Relaxed structures from a DFT study of the reaction SiH3N(CH3)2* → SiH2N(CH3)2* + H* on Si-terminated C54-TiSi2(111) precovered with 8.8 Br per nm²

They can include metastable forms and reference structures, such as a clean host or a free molecule. Learned potentials proposed many of the starting structures, and made any amorphous part.

A slab (Br12Si48Ti24), relaxed in rev-vdW-DF2 with the first 30 atoms held:
84
Lattice="11.8869 0 0 -3.2621 11.4608 0 0 0 25" pbc="T T F"
Si 0.07 2.651 6
Si 6.014 2.651 6
Si 2.945 6.471 6
Si 8.889 6.471 6
Si -0.123 10.292 6
Si 5.82 10.292 6
Si 3.042 1.896 6.934
Si 8.986 1.896 6.934
Si -0.026 5.716 6.934
Si 5.917 5.716 6.934
Si 2.849 9.536 6.934
Si 8.792 9.536 6.934
Ti 5.072 0.384 7.256
Ti 11.016 0.384 7.256
Ti 2.004 4.204 7.256
Ti 7.947 4.204 7.256
Ti -1.065 8.024 7.256
Ti 4.879 8.024 7.256
Ti -0.968 3.448 8.19
Ti 4.975 3.448 8.19
Ti 1.907 7.269 8.19
Ti 7.85 7.269 8.19
Ti -1.162 11.089 8.19
Ti 4.782 11.089 8.19
Si 1.062 1.936 8.512
Si 7.005 1.936 8.512
Si 3.937 5.757 8.512
Si 9.88 5.757 8.512
Si 0.868 9.577 8.512
Si 6.812 9.577 8.512
Si 3.99 1.235 9.425
Si 9.912 1.188 9.425
Si 0.89 5.015 9.45
Si 6.806 5.071 9.438
Si -2.185 8.874 9.42
Si 3.765 8.879 9.421
Si 8.771 3.512 9.636
Si 2.875 3.474 9.697
Si -0.196 7.316 9.656
Si 2.701 11.127 9.668
Si 5.767 7.346 9.758
Si 8.643 11.142 9.766
Si 8.772 6.482 10.45
Si -0.194 10.352 10.466
Si 5.948 2.737 10.551
Si 2.958 6.566 10.605
Si 0.051 2.621 10.675
Si 5.821 10.309 10.678
Ti 7.883 1.129 11.013
Ti -1.085 4.959 11.125
Ti 7.826 8.758 11.129
Ti 2.086 1.131 11.188
Ti 4.908 5.015 11.211
Ti 1.826 8.823 11.154
Si 9.784 2.615 11.722
Ti 5.046 0.482 11.918
Si 0.897 6.515 11.855
Si 3.975 2.736 12.019
Ti 1.8 4.138 11.957
Ti 7.832 4.159 11.995
Ti -1.088 8.059 11.978
Si 3.737 10.392 11.972
Ti 10.837 0.357 12.089
Ti 4.758 8.044 12.053
Si -2.22 10.339 12.244
Si 6.737 6.504 12.332
Si 9.062 6.409 12.75
Si 0.112 10.173 12.786
Si 6.038 2.719 13.182
Si 3.334 5.681 13.282
Si 5.569 10.82 13.311
Br 2.018 2.134 13.719
Br -0.188 4.46 13.687
Br 2.692 8.1 13.696
Si 10.678 2.241 14.227
Br 6.128 7.645 14.41
Br 8.685 10.686 14.42
Br 8.703 3.519 14.617
Br -0.747 7.728 14.579
Br 1.214 11.194 14.568
Br 5.645 2.724 15.455
Br 3.398 5.372 15.53
Br 4.991 11.073 15.514
Br -0.579 2.096 16.393
